Calculated properties

| crystal | symmetry | method | calculated density [g/cm³] | ΔE vs. competing phases [meV per atom] | E$_{coh}$ per atom [eV/atom] | N(E$_{F}$) [per eV per atom] |
|---|---|---|---|---|---|---|
| La$_{3}$ZrSb$_{5}$ | P6$_{3}$/mcm, No. 193 | r2SCAN+rVV10 | 7.24 | -16 | 4.88 | 0.35 |